Computed values

HSE predicts that Mg-site Ca (Ca$_{\mathrm{Mg}}$) in MgLaY (I4mm) (1 out of 9) has a DOS within ~0.4 eV of E$_F$ of 0.962 states/eV per atom.
HSEsol gives Ti$_2$Ir$_2$In (P4/mbm) a DOS within ~0.4 eV of E$_F$ of 0.495 states/eV per atom.
r²SCAN+D3(BJ)-ATM+SOC gives Sc3P2 (Pnma) a DOS within ~0.4 eV of E$_F$ of 0.675 states/eV per atom.
MS0 predicts that a neutral Ag-on-Al antisite defect (Ag$_{\mathrm{Al}}$) (site 4 of 4) in AgGa$_2$Al$_5$ (C2/m) (32-site supercell) has a DOS within ~0.4 eV of E$_F$ of 0.349 states/eV per atom.